Computed values

gas-phase NiOI fragmenting into NiO and atomic iodine by PBE0-D3(BJ)//ωB97X-D3(BJ) (remark: not checked against measurements) → dissociation energy at 0 K 2.49 eV
AlN, point defect Er_Al, charge state 0, defect concentration 1×10²⁰ cm⁻³, orientational average by r²SCAN + T-matrix and Boltzmann transport (remark: this method missed its lab check) → phononic thermal conductivity k_ph at 200 K 144 W/mK, phononic thermal conductivity k_ph at 400 K 94.9 W/mK, phononic thermal conductivity k_ph at 600 K 70.4 W/mK
conversion of adsorbed Rh(C2H5)(PF3)2 and adsorbed hydrogen into adsorbed Rh(PF3)2 and adsorbed C2H6 on Rh(111) by optB88-vdW//rev-vdW-DF2 (remark: the same calculation in rev-vdW-DF2 missed its lab check) → energy barrier measured from the isolated adsorbed reactants 0.71 eV
ordered In0.125Al0.875N (space group Cm), point defect Cr_Al, chemically ordered alloy, 4b site, 4 N neighbors, mean bond length 1.89 Å by DD-RSH-CAM (remark: this method missed its lab check on levels) → zero-phonon line (ZPL) for electron capture at q = +1 3.01 eV, E_rel (e⁻ capture at q = +1) 1.01 eV, average vibrational quantum for electron capture by a centre of charge +1 94 meV, lower-bound estimate of the Huang–Rhys parameter S for electron trapping in charge state +1 10.8, classical barrier for electron capture by multiphonon emission at a center of charge +1 0.98 eV, peak emission energy E_em for electron capture at charge +1 (if radiative) 1.99 eV
β-Si3N4(0001) with 6.0 × 10¹⁴ cm⁻² OH and 6.0 × 10¹⁴ cm⁻² NH, MoOF4 adsorbed, slab cell with a surface area of 1.50 nm² by transition-state theory on HSE06-D3(BJ)//r²SCAN+rVV10 (remark: not checked against measurements; includes a surface proton's move; the slab has a lower form) → molecular desorption activation energy from the local Arrhenius slope at 250 °C 1.05 eV, log10(k_des/s⁻¹) for molecular desorption at 150 °C 4.7, log10(k_des/s⁻¹) for molecular desorption at 250 °C 7.1, log10(k_des/s⁻¹) for molecular desorption at 350 °C 8.7, log10(k_des/s⁻¹) for molecular desorption at 450 °C 9.8
Cu (111), bare, reaction Ru(tmm)(CO)3 → Ru(tmm)(CO)2* + CO* (Ru(tmm)(CO)3 = tricarbonyl(trimethylenemethane)ruthenium) at a full inhibitor layer of acetylacetone (enol) (bound by Hacac → C5H7O2* + ½ H2; 2.7 per nm²), less one molecule per cell,, slab cell with a surface area of 1.48 nm² by r²SCAN+rVV10 (remark: an unconfirmed saddle; the inhibitors move aside, over an unknown barrier) → Ru–C distance between the reacting atoms in the transition state 2.65 Å, Ru–Cu distance between the reacting atoms in the transition state 2.69 Å, C–Cu distance between the reacting atoms in the transition state 1.87 Å
4H-SiC (space group P63mc), interstitial Ta, 4H polytype, charge 0, spin 1/2, about C3v symmetry, nucleus: Si with 4 C at 1.87 to 1.89 Å, 3.68 Å from the atom with the most spin, mean of 3 alike by hybrid DFT (HSE06) → Voronoi spin population of the atom 0.004 electrons, atomic s spin population ρ_s (PAW sphere) 0.001 electrons, p-orbital spin population in the atom's PAW sphere 0.003 electrons
amorphous 2:2:1 indium-gallium-zinc oxide, O atom (neighbours Ga at 1.90 Å (which has 4 O), In at 2.13 Å (4 O), Ga at 2.19 Å (5 O), In at 2.37 Å (6 O); 2.39 Å from the defect) at interstitial H (charge 0; as H on metal; nearest metals In at 2.3 Å, Ga at 2.3 Å, In at 2.4 Å, Ga at 2.4 Å and Ga at 2.9 Å) by LAK on r²SCAN geometries (remark: a learned potential made the glass; this form is never the stable one in HSE06) → s contribution to the local spin moment in the PAW sphere 0.003 electrons, p-orbital spin population in the atom's PAW sphere 0.073 electrons
amorphous In2O3, In atom (bonded to 6 O at 2.14 to 2.28 Å), defect-free, quenched sample 3 by DFT (r2SCAN) (remark: such values missed their lab check, which had only other elements; a learned potential made the glass) → C_Q(¹¹⁵In) 118 MHz, electric field gradient asymmetry parameter 0.74
underdense amorphous InGaZnO4 of density 5.53 g/cm³, In atom (bonded to 5 O at 2.05 to 2.30 Å), quenched sample no. 2, free of defects by r²SCAN with semicore states (remark: such values missed their lab check, which had only other elements; a learned potential made the glass) → C_Q(¹¹⁵In) -219 MHz
gas-phase dissociation TiCl3(NMe2)⁺ → TiCl2(NMe2)⁺ + Cl by ωB97M-V//ωB97X-D3(BJ) (remark: not checked against measurements) → reaction energy for dissociation at 0 K 2.97 eV
amorphous In-Zn oxide (In:Zn = 5:1), O atom (bonded to 3 In and 1 Zn at 2.08 to 2.27 Å), defect-free, quenched sample 2 by r²SCAN with semicore states (remark: such values missed their lab check; a learned potential made the glass) → ¹⁷O quadrupole coupling C_Q (eQV_zz/h) -2.03 MHz
Lu5NiPb3 (space group P63/mcm), r2SCAN structure by HSE06 + Boltzmann transport with a constant mean free path (remark: not checked against measurements) → relative resistivity change in a transverse magnetic field (orbital effect, averaged over three axes, B times mean free path of 100 T nm) 5.8 %, relative resistivity change in a transverse magnetic field (orbital effect, averaged over three axes, B times mean free path of 1000 T nm) 120 %, orbital contribution to the longitudinal magnetoresistance at Bλ = 100 T nm, averaged over x, y and z 3.3 %, orbital contribution to the longitudinal magnetoresistance at Bλ = 1000 T nm, averaged over x, y and z 46 %
gaseous MoOCl(NEtMe), name: chloro(ethylmethylamido)oxomolybdenum by B2GP-PLYP-D3(BJ)//ωB97X-D3(BJ) (remark: not checked against measurements; a ground state's spin is unsure) → IE_v 7.92 eV, vertical first electron affinity 1.09 eV, electron affinity (adiabatic) 1.25 eV
a single B adatom on Ir(111) by transition-state theory on PBEsol with r²SCAN+rVV10's prefactor (remark: the same calculation in r2SCAN+rVV10 missed its lab check on barriers) → single-path hopping rate in the most favorable direction at 25 °C 560 s⁻¹, single-path hopping rate in the most favorable direction at 100 °C 65000 s⁻¹, single-path hopping rate in the most favorable direction at 250 °C 1.5e+07 s⁻¹, single-path hopping rate in the most favorable direction at 400 °C 2.9e+08 s⁻¹
RhSi(011) surface process Rh(CH2CHCH2)3* + H* → Rh(CH2CHCH2)2* + CH3CHCH2* (terminating layer Si, MnP-type crystal, axis order b < a < c) by optB88-vdW//rev-vdW-DF2 (remark: the same calculation in rev-vdW-DF2 missed its lab check; the saddle is only one stage's, and another may be higher; the barrier may be too low, as DFT didn't follow the whole path; DFT didn't follow the whole path) → energy barrier measured from the isolated adsorbed reactants 1.05 eV
gas-phase proton-transfer reaction AlF3 + HCl → AlClF2 + HF by CCSD(T)//ωB97X-D3(BJ) → reaction enthalpy ΔH_r (298 K) 26.4 kJ/mol
aqueous reaction of HCl with Si(NH2)3–NHSiH3 (a molecular model of silicon nitride) to cleave the Si–N linkage, 3 additional explicit water molecules, 1 M preassociated etchant, direct pathway without an adduct, not the lowest pathway found by PBE0-D3(BJ)/SMD//B3LYP-D4 (remark: this method missed its lab check; ωB97M-V's Si-N barriers are far below those from measured etch rates) → Δ‡G at 25 °C (greatest increase from the reactants or any preceding local minimum) 134.7 kJ/mol
(W_Ga + F) near the a-SiO2/a-InGaZnO4 interface (model 2), depth in a-InGaZnO4 = 2.5 Å, relative to interface 1 by hybrid DFT (HSE06) (remark: one site in one model; includes a wider rearrangement of the stack; not checked against measurements) → binding energy (positive if bound) relative to interstitial F 7.0 Å into the amorphous InGaZnO4, Fermi level at the VBM of amorphous InGaZnO4 -2.07 eV, E_B, positive when bound, relative to interstitial F 7.0 Å deep in amorphous InGaZnO4, E_F at the centre of the amorphous InGaZnO4 gap 1.01 eV, binding energy of F relative to interstitial F at 7.0 Å into the amorphous InGaZnO4, positive for bound, E_F at the a-InGaZnO4 CBM 1.04 eV
the gas-phase reaction Cd(OEt)2 → Cd(OEt) + OEt by r²SCAN-D4//PBE0-D3(BJ) (remark: not checked against measurements) → reaction enthalpy for bond cleavage at 298 K 256.2 kJ/mol
gaseous CrBr3, name: chromium tribromide by B2GP-PLYP-D3(BJ)//ωB97X-D3(BJ) (remark: not checked against measurements; a ground state's spin is unsure) → adiabatic ionisation potential (AIP) 10.08 eV
F on O's site in amorphous In-Zn oxide (In:Zn = 1:5), at an O site originally bonded to Zn at 1.98 Å, Zn at 2.01 Å, In at 2.16 Å, In at 2.23 Å by HSE06 (relaxed in HSE06) (remark: a learned potential made the glass; not checked against measurements; one site in one model; in a larger cell the conduction band may take its electrons) → transition level (+1/−1) below E_c -0.88 eV
L12 Zr3In, r²SCAN geometry by HSE06 + Boltzmann transport with a constant mean free path (remark: not checked against measurements) → relative resistivity change in a transverse magnetic field (orbital effect, averaged over three axes, B times mean free path of 100 T nm) 1.6 %, relative resistivity change in a transverse magnetic field (orbital effect, averaged over three axes, B times mean free path of 1000 T nm) 34 %, orbital contribution to the longitudinal magnetoresistance at Bλ = 100 T nm, averaged over x, y and z 0.73 %, orbital contribution to the longitudinal magnetoresistance at Bλ = 1000 T nm, averaged over x, y and z 13 %
3-atom Mo cluster on Mo(110), with half a layer of O in threefold hollows (2×1), lowest-energy motif found, surface reactions not excluded by RPBE (remark: the same calculation in r2SCAN+rVV10 missed its lab check; it reacts with the surface, and a lower structure may well be missing) → binding energy per atom relative to isolated adatoms (positive = bound) 1.12 eV, excess energy per atom relative to the bulk metal 0.90 eV, E_bind per atom, free-atom reference (positive = stable) 4.75 eV
surface reaction AlH(CH3)2(ads) + IrCl(CO)3(ads) → AlH(CH3)2Cl(ads) + Ir(CO)3(ads) on Al/Ir-terminated IrAl(110) by harmonic transition-state theory on r²SCAN+rVV10//rev-vdW-DF2 (remark: the same calculation in rev-vdW-DF2 missed its lab check on barriers; a bond is so stretched that an adsorbate may be little more than its pieces; the barrier may be far too high, as the path may not begin at the reactant's lowest pose; only an estimate, as no saddle converged) → log10 k_fwd (s⁻¹ per site, unit coverages) at 200 °C 5.0, log10 k_fwd (s⁻¹ per site, unit coverages) at 300 °C 6.2, log10 k_fwd (s⁻¹ per site, unit coverages) at 400 °C 7.1, 300 °C reverse rate constant per site at unit coverages, log10(k/s⁻¹) -0.1
niobium-doped R3m InGaZnO4 with a dopant concentration of 3.1×10²¹ cm⁻³ (25% of the gallium sites), Ga and Zn on separate crystal planes, periodically arranged neutral dopants, cell fixed to the undoped r2SCAN one, site point group m, spin-orbit interaction omitted by DFT (r2SCAN) (remark: not checked against measurements; another form is close in energy, and other methods may prefer it; dopant states pin the Fermi level, so the carrier count is an estimate) → total magnetization per dopant atom 1.2 μB, local magnetic moment of Nb 0.85 μB, magnetic moment on the atoms neighboring Nb 0.05 μB
amorphous HfO2 with 6.7 OH per nm², surface Hf atom (bonded to 6 O, and to O of the adsorbate; 2.3 Å below the adsorbate-free surface's top heavy atom; one of 2 alike) beside intact adsorbed MeCHO, coverage 0.84 per nm² by PBEsol ΔSCF on r²SCAN+rVV10 geometries (remark: its lab check passed, but had no case like this; one small patch, and a learned potential made the glass; a bond of the surface opens; less sure for a transition metal in a compound) → Hf 4f7/2 BE shift from the substrate signal 0.38 eV
cobalt at the (20-21)[1-210] symmetric tilt grain boundary in hcp ruthenium, area per solute atom of 0.72 nm² by DFT (r2SCAN) (remark: this method missed its lab check) → segregation energy at the most stable site, relative to a substitutional site in bulk Ru (negative = favorable segregation) -0.34 eV
BuSH adsorbed on Si(100)-(2×1), with one H on each dimer atom, molecular adsorbate, areal density 0.85 nm⁻² by HSE06-D3//r²SCAN+rVV10 (remark: not checked against measurements) → energy of adsorption, negative when adsorption is favorable -0.49 eV
hydroxylated m-ZrO2(-111) surface (4.5 bridging OH/nm²), reaction O-H* + MoO2Cl2 → O-MoO2Cl* + HCl at a full inhibitor layer of butanethiol (bound by BuSH + OH* → C4H9S* + H2O; 3.0 per nm²), less one molecule per cell,, slab cell with a surface area of 1.33 nm² by optB88-vdW//r²SCAN+rVV10 (remark: not checked against measurements; from a constrained structure, not a true saddle; the products lie above the transition state) → E_TS relative to the separated reactants -0.98 eV, change in transition-state energy on inhibition, inhibited minus uninhibited, most favourable site on each surface 0.88 eV
the second transition state in the aqueous cleavage of the Si-O bond of Si(OSiH3)(OH)2-OSiH3 (a cluster model of SiO2) by water (helped by acetic acid), 3 further explicit waters, etchant at 1 mol/L, associative path; at this point: H transfer by ωB97M-V/SMD//B3LYP-D4 → Si-O WBO (bond to leaving group) 0.59, intrinsic atomic orbital partial charge on the central silicon atom 1.86 e, intrinsic atomic orbital (IAO) charge of the departing oxygen -1.04 e
wurtzite-structure ZnO with 25% of its cation sites occupied by Mg, fully relaxed Zn36Mg12O48 supercell, one special quasi-random structure by r²SCAN+rVV10 (remark: the same calculation in HSE06 missed its lab check) → calculated bandgap (counting any defect levels) 1.82 eV